{"compound": "(101̄0)-oriented intermetallic LaY₂In₆ surface", "space_group": "P6/mmm, No. 191", "system": "slab thickness = 22.1 Å", "method": "r²SCAN", "mean distance to the nearest neighbour [Å]": 3.036, "distance between the film's outermost nuclei [Å]": 20.32, "shortest distance between two atoms [Å]": 2.814}
{"compound": "Ti4IrRh", "space_group": "P4/mmm", "system": "(101) surface, 8.7 Å film", "method": "r²SCAN", "mean distance to the nearest neighbour [Å]": 2.584, "distance between the film's outermost nuclei [Å]": 7.664, "shortest distance between two atoms [Å]": 2.491}
{"compound": "Ga2Al3PAs4", "space_group": "Imm2", "system": "(010) surface, 8.0 Å film", "method": "HSE", "mean distance to the nearest neighbour [Å]": 2.409, "distance between the film's outermost nuclei [Å]": 6.841, "shortest distance between two atoms [Å]": 2.333}
{"compound": "(100)-oriented intermetallic Co₅Pt₂ surface", "space_group": "C2/m, No. 12", "system": "slab thickness = 8.0 Å", "method": "r²SCAN", "mean distance to the nearest neighbour [Å]": 2.465, "distance between the film's outermost nuclei [Å]": 7.082, "shortest distance between two atoms [Å]": 2.428}
{"compound": "(001)-oriented CoPSe surface", "space_group": "P2₁3, No. 198", "system": "slab thickness = 13.8 Å", "method": "r²SCAN", "mean distance to the nearest neighbour [Å]": 2.247, "distance between the film's outermost nuclei [Å]": 12.57, "shortest distance between two atoms [Å]": 2.136}
{"compound": "intermetallic Y₃Ag₈", "system": "(001) slab, ~11 Å thick ({210} of the parent cubic lattice), outermost Ag replaced by Au", "method": "GGA-PBEsol", "mean distance to the nearest neighbour [Å]": 2.868, "height between the outermost atoms [Å]": 9.012, "distance from a replaced site to the nearest atom of the rest of the film [Å]": 2.840}
{"compound": "copper vanadium oxide (Cu₂V₂O₇)", "space_group": "Fdd2, No. 43", "system": "(010) facet, slab thickness = 10.2 Å", "method": "HSE", "remark": "not the ground state", "mean distance to the nearest neighbour [Å]": 1.716, "distance between the film's outermost nuclei [Å]": 9.397, "shortest distance between two atoms [Å]": 1.641}
{"compound": "(112̄0)-oriented intermetallic MgAg₃Ga₃ surface", "space_group": "R3̄m, No. 166", "system": "slab thickness = 8.3 Å", "method": "r²SCAN", "mean distance to the nearest neighbour [Å]": 2.656, "distance between the film's outermost nuclei [Å]": 6.883, "shortest distance between two atoms [Å]": 2.593}
{"compound": "potassium gadolinium telluride (KGdTe₂)", "space_group": "R3̄m, No. 166", "system": "(112̄0) facet, slab thickness = 8.9 Å", "method": "GGA-PBEsol", "mean distance to the nearest neighbour [Å]": 3.092, "distance between the film's outermost nuclei [Å]": 7.010, "shortest distance between two atoms [Å]": 2.934}
{"compound": "zirconium vanadium nitride (Zr₂VN₂)", "space_group": "C2/m, No. 12", "system": "(110) facet, slab thickness = 16.4 Å", "method": "r²SCAN", "mean distance to the nearest neighbour [Å]": 2.053, "distance between the film's outermost nuclei [Å]": 15.95, "shortest distance between two atoms [Å]": 1.883}
{"compound": "intermetallic Ag₃ZnIn₈", "system": "(111) slab, ~11 Å thick, outermost In replaced by Ga", "method": "GGA-PBEsol", "mean distance to the nearest neighbour [Å]": 2.768, "height between the outermost atoms [Å]": 8.643, "distance from a replaced site to the nearest atom of the rest of the film [Å]": 2.683}
{"compound": "(110)-oriented intermetallic Y₄IrAg₃ surface", "space_group": "P4/mmm, No. 123", "system": "slab thickness = 9.9 Å", "method": "r²SCAN", "mean distance to the nearest neighbour [Å]": 2.931, "distance between the film's outermost nuclei [Å]": 7.792, "shortest distance between two atoms [Å]": 2.755}
{"compound": "(010)-oriented intermetallic Ca₂LaIr surface", "space_group": "Pnma, No. 62", "system": "slab thickness = 4.8 Å", "method": "r²SCAN", "mean distance to the nearest neighbour [Å]": 2.836, "distance between the film's outermost nuclei [Å]": 3.400, "shortest distance between two atoms [Å]": 2.723}
{"compound": "AuInSb", "space_group": "P3m1", "system": "(11-20) surface, 6.1 Å film", "method": "r²SCAN", "mean distance to the nearest neighbour [Å]": 2.713, "distance between the film's outermost nuclei [Å]": 5.373, "shortest distance between two atoms [Å]": 2.682}
{"compound": "(001)-oriented IrAsTe surface", "space_group": "P2₁/c, No. 14", "system": "slab thickness = 15.5 Å", "method": "r²SCAN", "mean distance to the nearest neighbour [Å]": 2.487, "distance between the film's outermost nuclei [Å]": 13.65, "shortest distance between two atoms [Å]": 2.360}
{"compound": "(010)-oriented intermetallic AuCu₄ surface", "space_group": "Immm, No. 71", "system": "slab thickness = 7.1 Å", "method": "r²SCAN", "mean distance to the nearest neighbour [Å]": 2.488, "distance between the film's outermost nuclei [Å]": 5.304, "shortest distance between two atoms [Å]": 2.429}
{"compound": "K2IrBr6", "space_group": "Fm-3m", "system": "(111) surface, 11.7 Å film", "method": "r²SCAN", "mean distance to the nearest neighbour [Å]": 2.705, "distance between the film's outermost nuclei [Å]": 8.790, "shortest distance between two atoms [Å]": 2.480}
{"compound": "(001)-oriented monoclinic GeO₂ surface", "system": "slab thickness = 7.0 Å", "method": "HSE", "mean distance to the nearest neighbour [Å]": 1.780, "distance between the film's outermost nuclei [Å]": 6.852, "shortest distance between two atoms [Å]": 1.748}
{"compound": "(110)-oriented In₂SbTe surface", "space_group": "P4/mmm, No. 123", "system": "slab thickness = 9.1 Å", "method": "r²SCAN", "mean distance to the nearest neighbour [Å]": 3.001, "distance between the film's outermost nuclei [Å]": 6.371, "shortest distance between two atoms [Å]": 2.937}
{"compound": "AuAgCu2", "space_group": "Pmmm", "system": "(110) surface, 6.6 Å film", "method": "r²SCAN", "mean distance to the nearest neighbour [Å]": 2.647, "distance between the film's outermost nuclei [Å]": 4.533, "shortest distance between two atoms [Å]": 2.616}
{"compound": "calcium palladium gallium germanide (CaPdGa₂Ge)", "space_group": "I4mm, No. 107", "system": "(100) facet, slab thickness = 4.1 Å", "method": "r²SCAN", "mean distance to the nearest neighbour [Å]": 2.580, "distance between the film's outermost nuclei [Å]": 3.129, "shortest distance between two atoms [Å]": 2.471}
{"compound": "(112̄0)-oriented intermetallic CoAu₂AgIn surface", "space_group": "P3m1, No. 156", "system": "slab thickness = 4.3 Å", "method": "r²SCAN", "mean distance to the nearest neighbour [Å]": 2.656, "distance between the film's outermost nuclei [Å]": 2.854, "shortest distance between two atoms [Å]": 2.579}
{"compound": "zinc arsenide (ZnAs₂)", "space_group": "P4₃2₁2, No. 96", "system": "(001) facet, slab thickness = 4.8 Å", "method": "HSE", "mean distance to the nearest neighbour [Å]": 2.416, "distance between the film's outermost nuclei [Å]": 3.088, "shortest distance between two atoms [Å]": 2.405}
{"compound": "(100)-oriented orthorhombic VLaO₃ surface", "system": "slab thickness = 8.2 Å", "method": "GGA-PBEsol", "remark": "not the ground state", "mean distance to the nearest neighbour [Å]": 2.024, "distance between the film's outermost nuclei [Å]": 7.368, "shortest distance between two atoms [Å]": 1.879}
{"compound": "K2AuCoO4", "space_group": "Amm2", "system": "(010) surface, 11.1 Å film", "method": "HSE", "mean distance to the nearest neighbour [Å]": 2.044, "distance between the film's outermost nuclei [Å]": 8.761, "shortest distance between two atoms [Å]": 1.818}
{"compound": "neptunium boride (NpB₁₂)", "space_group": "Fm3̄m, No. 225", "system": "(001) facet, slab thickness = 11.1 Å", "method": "GGA-PBEsol", "mean distance to the nearest neighbour [Å]": 1.752, "distance between the film's outermost nuclei [Å]": 9.646, "shortest distance between two atoms [Å]": 1.629}
{"compound": "(100)-oriented intermetallic Zr₄PtZn surface", "space_group": "C2/m, No. 12", "system": "slab thickness = 10.9 Å", "method": "GGA-PBEsol", "mean distance to the nearest neighbour [Å]": 2.774, "distance between the film's outermost nuclei [Å]": 8.940, "shortest distance between two atoms [Å]": 2.667}
{"compound": "(110)-oriented Pb₂SeTe surface", "space_group": "P2/m, No. 10", "system": "slab thickness = 3.8 Å", "method": "HSE", "mean distance to the nearest neighbour [Å]": 2.832, "distance between the film's outermost nuclei [Å]": 3.236, "shortest distance between two atoms [Å]": 2.671}
{"compound": "(110)-oriented intermetallic Ca₂In₂Bi₃ surface", "space_group": "C2/m, No. 12", "system": "slab thickness = 8.7 Å", "method": "r²SCAN", "mean distance to the nearest neighbour [Å]": 3.069, "distance between the film's outermost nuclei [Å]": 6.652, "shortest distance between two atoms [Å]": 2.957}
{"compound": "(100)-oriented Cu₂MgSiSe₄ surface", "space_group": "I4̄2m, No. 121", "system": "slab thickness = 11.3 Å", "method": "r²SCAN", "mean distance to the nearest neighbour [Å]": 2.316, "distance between the film's outermost nuclei [Å]": 11.55, "shortest distance between two atoms [Å]": 2.205}
{"compound": "manganese bismuth oxide (MnBiO₄)", "space_group": "I4₁/amd, No. 141", "system": "(110) facet, slab thickness = 7.7 Å", "method": "r²SCAN", "mean distance to the nearest neighbour [Å]": 1.794, "distance between the film's outermost nuclei [Å]": 6.892, "shortest distance between two atoms [Å]": 1.629}
{"compound": "cobalt telluride (CoTe)", "space_group": "P4/nmm, No. 129", "system": "two-dimensional structure, N = 3 layers", "method": "r2SCAN+rVV10", "mean distance to the nearest neighbour [Å]": 2.454, "height between the outermost atoms [Å]": 15.32, "mean spacing of the layers [Å]": 6.049}